Computed values

[r²SCAN] TaV3CN [Cm] (remark: doubtful: the cells may differ in a second way, such as a distortion that only some of them made, so their differences needn't come from the stated change): ΔH_f = -0.8 eV atom⁻¹
[MACE-MPA-0 (machine-learned potential)] LaPtAsO6 [P312]: ΔH_f = -1.9 eV atom⁻¹
[BLYP] HgPdAu6 [I4/mmm]: ΔH_f = -0.1 eV atom⁻¹
[r²SCAN] V3CrRu4 [Im-3m] (remark: doubtful): ΔH_f = -0.2 eV atom⁻¹
[SG4] BaSr2MgAg2 [I4mm]: ΔH_f = -0.1 eV atom⁻¹
[PBEsol] Gd3ScO [Pm-3m] (remark: not the ground state): ΔH_f = -1.2 eV atom⁻¹
[LDA] GaAl6Sb7 [I-4m2]: ΔH_f = -0.1 eV atom⁻¹
[TPSS] Ti2S3Se [Pm] (remark: doubtful: it includes the strain energy of another functional's geometry): ΔH_f = -1.3 eV atom⁻¹